Simulation summary

PBEsol predicts that Na2RbTeH [P4/mmm] has a hole effective mass (harmonic mean over directions) of 0.619 mₑ, a modulus of rigidity (Hill average) of 12.46 GPa, a modulus of elasticity (Hill average) of 31.04 GPa, a stiffness matrix element C11 of 37.04 GPa and a stiffness matrix element C12 of 22.81 GPa.

LDA predicts that LiLaTe2 [R-3m] has a hole effective mass (harmonic mean over directions) of 0.589 mₑ.

PBEsol gives Ca4TeSF4 [C2/m] (remark: doubtful) a hole effective mass (harmonic mean over directions) of 0.615 mₑ.

PBEsol gives Ca2SnSe2S [Imm2] a hole effective mass (harmonic mean over directions) of 0.246 mₑ, a modulus of rigidity (Hill average) of 31.51 GPa, a modulus of elasticity (Hill average) of 79.47 GPa, a Poisson's ratio (Hill) of 0.261 and a polycrystalline longitudinal sound velocity of 4.755 km/s.

r²SCAN+D3(BJ)-ATM gives BaNaSF [P4/nmm] a hole effective mass (harmonic mean over directions) of 1.272 mₑ.

r2SCAN gives Al2CuAsSe2 [I-4m2] a hole effective mass (harmonic mean over directions) of 0.449 mₑ.

r2SCAN gives Sr4BaN2O2 [C2/m] (remark: doubtful) a hole effective mass (harmonic mean over directions) of 1.958 mₑ.

r2SCAN predicts that MgLi2GeTe4 [I-4] has a hole effective mass (harmonic mean over directions) of 0.438 mₑ, a modulus of rigidity (Hill average) of 10.98 GPa, a modulus of elasticity (Hill average) of 28.97 GPa, a stiffness matrix element C11 of 36.19 GPa and a stiffness matrix element C12 of 18.87 GPa.

HSE06 gives ZnB2O4 [Cccm] (remark: doubtful) a hole effective mass (harmonic mean over directions) of 3.673 mₑ.

TASK gives chalcopyrite InLiS2 a hole effective mass (harmonic mean over directions) of 0.827 mₑ.

HSE06+D3(BJ) gives Sc2SiGeSe6 [R3] (remark: doubtful) a hole effective mass (harmonic mean over directions) of 1.788 mₑ.

r²SCAN+D4 predicts that Li4Rb2KCsTe4 [I4mm] (remark: doubtful) has a hole effective mass (harmonic mean over directions) of 0.853 mₑ.